DFT results

According to PBEsol on rescaled r²SCAN geometries, the interstitial C-C pair in Ru in P6_3/mmc (96 atoms in the defect-free supercell) (remark: not checked against measurements; may not be converged with the cell's size; may not be converged with the k-mesh) has a binding energy (most stable structure identified, positive for attraction and negative for repulsion) of 0.027 eV.
At the RPBE on r²SCAN+rVV10 geometries level, one Sb adatom on free-standing monolayer 1T-PtSe2 with one Pt vacancy (remark: the same calculation in r2SCAN+rVV10 missed its lab check; a much deeper state that heals the lattice may be missing; a lower state that displaces an atom of the sheet isn't counted) shows an E_sheet + E_free atom − E_sheet+atom at the most stable site of 2.62 eV and a ΔE at the most stable site, relative to an adatom on the defect-free sheet of -2.20 eV.
According to HSE06+rVV10 on r²SCAN+rVV10 geometries, single Ru atom on free-standing monolayer 1H-MoTe2 with a single Mo vacancy (remark: the same calculation in r2SCAN+rVV10 missed its lab check) has an E_sheet + E_free atom − E_sheet+atom at the most stable site of 9.34 eV and a ΔE at the most stable site, relative to an adatom on the defect-free sheet of -6.88 eV.
According to r²SCAN+rVV10, single Rh atom on freestanding pristine monolayer 1T-PtSe2 (remark: this method missed its lab check; may not be converged) has an E_sheet + E_free atom − E_sheet+atom at the most stable site of 3.16 eV, an energy at the top of the pass-through barrier, relative to the atom far from the sheet of -1.58 eV, an energy at the most stable site relative to bulk Rh of 2.63 eV and a ΔE_TS for passing through the sheet (ref. bulk Rh) of 4.21 eV.
At the r²SCAN+rVV10 level, one K atom on a free-standing 1H-WSe2 sheet with an O impurity on one Se site of the upper surface (remark: this method missed its lab check) shows an E_sheet + E_free atom − E_sheet+atom at the most stable site of 1.79 eV, an energy at the top of the pass-through barrier, relative to the atom far from the sheet of 6.29 eV, an energy at the most stable site relative to bulk K of -0.87 eV, a ΔE_TS for passing through the sheet (ref. bulk K) of 7.21 eV, a ΔE at the most stable site, relative to an adatom on the defect-free sheet of -0.57 eV and a ΔE_TS for passing through the sheet (ref. adatom on pristine sheet) of 7.51 eV.
At the RPBE on rev-vdW-DF2 geometries level, one iridium atom on an unsupported, defect-free monolayer of 1H-NbS2 (remark: the same calculation in r2SCAN+rVV10 missed its lab check) shows an E_sheet + E_free atom − E_sheet+atom at the most stable site of 5.74 eV and an energy at the top of the pass-through barrier, relative to the atom far from the sheet of -2.57 eV.
At the PBEsol on rescaled r²SCAN geometries level, the interstitial H-H pair in Cu in Fm-3m (108 atoms in the defect-free supercell) (remark: not checked against measurements) shows a binding energy (most stable structure identified, positive for attraction and negative for repulsion) of 0.006 eV.
At the RPBE on r²SCAN+rVV10 geometries level, isolated Zn atom on substrate-free single-layer h-BN with a 21.8° misorientation tilt boundary of pentagons and heptagons having homonuclear B-B bonds (remark: the same calculation in r2SCAN+rVV10 missed its lab check) shows an E_sheet + E_free atom − E_sheet+atom at the most stable site of -0.10 eV, an energy at the top of the pass-through barrier, relative to the atom far from the sheet of 5.13 eV, a ΔE at the most stable site, relative to an adatom on the defect-free sheet of 0.00 eV and a ΔE_TS for passing through the sheet (ref. adatom on pristine sheet) of 5.03 eV.